## CsMo3S3 (P63/m), (10-10) surface, 8.0 Å film
LDA results
remark: doubtful: it includes the strain energy of another functional's geometry
surface energy: 0.21 J/m²